Simulation summary

aqueous species Ag(S2O3)2³⁻, linear, singlet, ligand bound by 2 S; ligand, in any protonation state: thiosulfate
functional: B3LYP-D4/C-PCM with no outer waters
Ag–ligand bond length (S donor): 2.391 angstrom